Computed values

[optB88-vdW//rev-vdW-DF2] dissociation step c-CH(O)CHCHCHCH(ad) → c-C5H5(ad) + O(ad) on molybdenum (110) (remark: not checked against measurements): reaction energy at infinite separation of the adsorbed species = -1.65 eV
[optB88-vdW//rev-vdW-DF2] C2H5* → CH3* + CH2* on Al-terminated RuAl(100) (remark: not checked against measurements): reaction energy at infinite separation of the adsorbed species = 0.34 eV
[optB88-vdW//rev-vdW-DF2] reaction WO2Cl2* + SiCl3* → WO2Cl* + SiCl4* on the Si-terminated tetragonal WSi2(112) surface (remark: this method puts whole depositions too far uphill): reaction energy at infinite separation of the adsorbed species = 0.75 eV
[optB88-vdW//rev-vdW-DF2] Mo(HF)(NH)* → Mo(NH)* + HF* on the Mo/N-terminated β-Mo2N(001) surface (remark: this method puts whole depositions too far uphill; the program warned about an electronic state): reaction energy at infinite separation of the adsorbed species = 0.23 eV
[r2SCAN+rVV10//rev-vdW-DF2] Rh–ring bond cleavage in Rh(cyclo[CCHCHCHCH])(C2H4)2* on Rh(211) to give adsorbed Rh(C2H4)2 and adsorbed cyclo[CCHCHCHCH] (remark: this method puts whole depositions too far uphill; a pose with a barely broken bond is lower; the slab's lower magnetic state isn't used): reaction energy at infinite separation of the adsorbed species = -0.22 eV
[r2SCAN+rVV10//rev-vdW-DF2] the reaction TiF4* + Al* → TiF3* + AlF* on Al-terminated Al3Ti(110) (remark: this method puts whole depositions too far uphill; may include the slab's own magnetism): reaction energy at infinite separation of the adsorbed species = 0.44 eV
[RPBE//rev-vdW-DF2] CH3CCH2(a) → CH3(a) + CH2C(a), TiN(100), N/Ti termination (remark: not checked against measurements): reaction energy at infinite separation of the adsorbed species = 0.99 eV
[ωB97M-V//r2SCAN+rVV10] amorphous SiO2 with 4.1 OH per nm², reaction [C2H3O2]* + Ru(EtCp)(dmpd) → dmpd* + [C2H3O2]Ru(EtCp)* (Ru(EtCp)(dmpd) = (2,4-dimethylpentadienyl)(ethylcyclopentadienyl)ruthenium) at a full inhibitor layer of acetic acid (bound by AcOH + OH* → C2H3O2* + H2O; 3.4 per nm²), 1.45 nm² cell (remark: not checked against measurements; one patch of a glass that a learned potential made; the slab has a lower form): ΔE, separated reactants → adsorbed products = 0.23 eV, reaction energy from the separated reactants to the separated products = 1.91 eV
[r2SCAN+rVV10//rev-vdW-DF2] RuH2(PF3)* fragmentation step giving RuH2* + PF3* on an Ru(0001) slab (remark: this method puts whole depositions too far uphill): reaction energy at infinite separation of the adsorbed species = -0.48 eV
[rev-vdW-DF2] CHCHCH2O + O → CCHCH2O + OH reaction with all species adsorbed on Co(0001) (remark: not checked against measurements): reaction energy at infinite separation of the adsorbed species = 0.02 eV
[r2SCAN+rVV10//rev-vdW-DF2] SiIOH* → OH* + SiI* on Si-terminated Mo3Si(110) (remark: not checked against measurements): reaction energy at infinite separation of the adsorbed species = 0.28 eV
[rev-vdW-DF2] the reaction ScCl3* + AlH2* → AlH2Cl* + ScCl2* on Al/Sc-terminated Al3Sc(111) (remark: this method puts whole depositions too far uphill): reaction energy at infinite separation of the adsorbed species = 0.98 eV
[optB88-vdW//rev-vdW-DF2] CHNH2* fragmentation step giving NH2* + CH* on an Pt(111) slab (remark: not checked against measurements): reaction energy at infinite separation of the adsorbed species = -0.05 eV
[rev-vdW-DF2] elementary step SiI2N(CH3)2* + * → SiIN(CH3)2* + I* on TaSi2(10-12) with Si termination (remark: not checked against measurements; the surface itself rearranges): reaction energy at infinite separation of the adsorbed species = -0.75 eV
[RPBE//r2SCAN+rVV10] Br-terminated Si(100)-(2×1), one Br per dimer atom, etch step (*Si)2SiBr2 + Br2(g) → (*Si)SiBr3 + *SiBr (Br2 breaking the Si-Si back bond; once the site has reacted with 1 Br2), surface area of 1.18 nm² per cell (remark: not checked against measurements; includes the strain of a crowded layer; one ligand starts as a bridge to another atom; other bonds change too): energy of reaction, separated reactants to product = 1.03 eV
[rev-vdW-DF2//r2SCAN+rVV10] Cu2O(100) with 5.6 bridging OH per nm² (a model of copper's native oxide), reaction O-H* + CoCp(CO)2 → O-Co(CO)2* + CpH (CoCp(CO)2 = dicarbonyl(cyclopentadienyl)cobalt), 1.43 nm² cell (remark: not checked against measurements; a structure isn't fully relaxed): reaction energy from the separated reactants to the separated products = 1.09 eV, reaction energy for desorption of the gaseous product = 0.63 eV
[optB88-vdW//r2SCAN+rVV10] amorphous HfO2 surface with an OH density of 6.7 nm⁻², reaction [C2H3O2]* + Ru(tmm)(CO)3 → [C2H3O2]Ru(tmm)(CO)2* + CO (Ru(tmm)(CO)3 = tricarbonyl(trimethylenemethane)ruthenium) at a full inhibitor layer of acetic acid (bound by AcOH + OH* → C2H3O2* + H2O; 6.7 per nm²), A = 1.19 nm² per cell (remark: not checked against measurements; one patch of a glass that a learned potential made): ΔE, separated reactants → adsorbed products = 0.38 eV, reaction energy from the separated reactants to the separated products = 0.66 eV
[RPBE//r2SCAN+rVV10] W(110) (clean surface), reaction triazole → C2H2N3* + H* (by C-H scission; triazole = 1,2,4-triazole), A = 1.13 nm² per cell (remark: not checked against measurements): ΔE, separated reactants → adsorbed products = -1.33 eV
[r2SCAN+rVV10] (001)-(2×1) surface of Ge, clean away from the reaction site, reaction SiH2Cl* → SiH2* + Cl* (decomposition of an adsorbed fragment; the group's Cl moves to a surface Ge atom that is three or more bonds from its site, and its Si atom bonds to a surface Ge atom that is two bonds from its site) at the two atoms of one dimer (Ge-SiH2Cl and Ge-Cl), A = 2.56 nm² per surface cell (remark: not checked against measurements; a state with two lone dangling bonds may have a lower, spin-polarized form; other bonds change too): reaction energy, E(products) − E(reactants) = 0.45 eV
[optB88-vdW//rev-vdW-DF2] dissociation of adsorbed C2 into 2 C adatoms on Ni(111) (remark: not checked against measurements): reaction energy at infinite separation of the adsorbed species = 0.37 eV
[r2SCAN on r2SCAN+rVV10 geometries] amorphous silicon oxycarbide with 9% C and no H (modelled as Si42C10O64), reaction Si-O + HF → Si-F + H-O of one molecule with one Si-O bond, at one 1.63 Å bond picked as typical, with the attacked Si bonded to 4 O, and the leaving O to 2 Si at an angle of 134° to the bond (remark: the same calculation in r2SCAN+rVV10 missed its lab check on reaction energies; the glass is a bond-switching model; the attacked bond doesn't fully break): net reaction energy E_rxn (reference: molecule in vacuum and empty glass matrix, negative values favorable) = 0.30 eV
[optB88-vdW//rev-vdW-DF2] the reaction AlH(CH3)F* → AlH(CH3)* + F* on Al/Rh-terminated RhAl(110) (remark: this method puts whole depositions too far uphill; a bond is so stretched that an adsorbate may be little more than its pieces): reaction energy at infinite separation of the adsorbed species = 0.81 eV
[rev-vdW-DF2] CH3NH2* → CH3* + NH2* on Si-terminated NbSi2(10-12) (remark: not checked against measurements; the surface itself rearranges): reaction energy at infinite separation of the adsorbed species = -1.36 eV
[rev-vdW-DF2] elementary step SiClCH3* + * → SiCH3* + Cl* on NiSi2(111) with Si termination (remark: not checked against measurements): reaction energy at infinite separation of the adsorbed species = -0.25 eV